Calculated properties

When the F_O defect in a-In-Ga-O (In/Ga = 1/5) (at an O site with original Ga–O bond lengths of 1.85, 1.90 and 1.91 Å) is calculated with DD-PBE0 (remark: a learned potential made the glass; not checked against measurements; one site in one model), the Fermi level, counted upwards from the conduction band minimum, at which the ion takes two electrons and parts into a neutral O vacancy and a distant ion (charge +1) is -0.22 eV.
When F on O's site in amorphous In-Ga-Zn oxide (In:Ga:Zn = 2:3:1) (at an O site originally bonded to In at 2.05 Å, In at 2.08 Å, In at 2.11 Å) is calculated with DFT (r2SCAN) (remark: a learned potential made the glass; not checked against measurements; one site in one model), the Fermi level, counted upwards from the conduction band minimum, at which the ion takes two electrons and parts into a neutral O vacancy and a distant ion (charge +1) is 0.65 eV.
We ran HISS on one F atom replacing one O atom in a-InGaZnO4 (fourfold O site in the pristine host, with Ga at 1.92 Å and Zn at 1.94, 1.99 and 2.06 Å) (remark: a learned potential made the glass; not checked against measurements; one site in one model) and found that its Fermi level, counted upwards from the conduction band minimum, at which the ion takes two electrons and parts into a neutral O vacancy and a distant ion (charge +1) is 0.38 eV.
We ran HISS on F on O's site in amorphous In2O3 (at an O site originally bonded to In at 2.15 Å, In at 2.17 Å, In at 2.20 Å, In at 2.33 Å) (remark: a learned potential made the glass; not checked against measurements; one site in one model) and found that its Fermi level, counted upwards from the conduction band minimum, at which the ion takes two electrons and parts into a neutral O vacancy and a distant ion (charge +1) is 0.47 eV.
When the F_O defect in a-In-Zn-O (In/Zn = 1/3) (at the oxygen position bound to zinc at 1.98, 2.03 and 2.04 Å and to indium at 2.06 Å before defect formation) is calculated with DD-PBE0 (remark: a learned potential made the glass; not checked against measurements; one site in one model), the Fermi level, counted upwards from the conduction band minimum, at which the ion takes two electrons and parts into a neutral O vacancy and a distant ion (charge +1) is 0.58 eV.
We ran hybrid DFT (HSE06) on Cl on O's site in amorphous In-Ga-Zn oxide (In:Ga:Zn = 3:1:1) (at an O site originally bonded to In at 2.06 Å, In at 2.06 Å, In at 2.17 Å) (remark: a learned potential made the glass; not checked against measurements; one site in one model) and found that its Fermi level, counted upwards from the conduction band minimum, at which the ion takes two electrons and parts into a neutral O vacancy and a distant ion (charge +1) is 0.42 eV.
When Cl on O's site in amorphous Ga-Zn oxide (Ga:Zn = 2:1) (at an O site originally bonded to Ga at 1.83 Å, Ga at 1.84 Å, Zn at 2.02 Å) is calculated with DD-PBE0 (remark: a learned potential made the glass; not checked against measurements; one site in one model; includes a lasting rearrangement of the glass), the Fermi level, counted upwards from the conduction band minimum, at which the ion takes two electrons and parts into a neutral O vacancy and a distant ion (charge +1) is -0.40 eV.
When Cl on O's site in amorphous In-Ga-Zn oxide (In:Ga:Zn = 5:1:6) (at an O site originally bonded to Zn at 1.90 Å, Zn at 1.93 Å, In at 2.09 Å) is calculated with DFT (r2SCAN) (remark: a learned potential made the glass; not checked against measurements; one site in one model; a lower form exists; includes a lasting rearrangement of the glass), the Fermi level, counted upwards from the conduction band minimum, at which the ion takes two electrons and parts into a neutral O vacancy and a distant ion (charge +1) is 1.08 eV.